Computed values

| crystal | symmetry | system | method | remark | result |
|---|---|---|---|---|---|
| C2H4 adsorbed on Al-terminated Al3Ti(110) | - | - | detailed balance with unit sticking on optB88-vdW//rev-vdW-DF2 | the same calculation in rev-vdW-DF2 missed its lab check on binding energies | lg(k_des/s⁻¹) at T = 200 °C 11.8; lg(k_des/s⁻¹) at T = 300 °C 12.6; lg(k_des/s⁻¹) at T = 400 °C 13.2 |
| Mg2Cu | Fddd | r2SCAN structure, axes a < b < c | LAK | - | ballistic-limit conductance per cross-sectional area, current crossing the (001) plane 0.468 ×10¹⁵ S/m²; ballistic-limit conductance per cross-sectional area, current crossing the (100) plane 0.580 ×10¹⁵ S/m²; ballistic-limit conductance per cross-sectional area, current crossing the (010) plane 0.518 ×10¹⁵ S/m²; ballistic-limit conductance per cross-sectional area, current crossing the (110) plane 0.558 ×10¹⁵ S/m²; ballistic-limit conductance per cross-sectional area, current crossing the (101) plane 0.575 ×10¹⁵ S/m²; ballistic-limit conductance per cross-sectional area, current crossing the (011) plane 0.503 ×10¹⁵ S/m² |
| InP | #216 | In-site Ga at the (111) ISF, q = 0 | r2SCAN (VASP) | - | net atomic charge of Ga from Bader analysis, site nearest the fault plane 0.9 e; d_min(Ga–P) at the site closest to the fault plane 2.407 Å; Ga off-site displacement (site nearest the fault plane) 0.00 Å; Bader charge on Ga in the bulk-like region far from the fault 0.9 e; smallest gallium–phosphorus separation well away from the fault 2.407 Å; off-site shift Δr(Ga) at a site remote from the fault 0.01 Å |
| aqueous-phase Si–C scission by HF in the Si(CH2SiH3)(OH)2-CH2SiH3 cluster model of SiC or SiCO | - | 3 extra explicit H2O, [etchant] = 1 M, dissociative mechanism | LC-ωPBE-D3(BJ)/SMD//B3LYP-D4 | this method missed its lab check; the change with temperature is unreliable | per-bond log10 TST rate (rate in s⁻¹) for 1 M etchant at T = 80 °C -10.3 |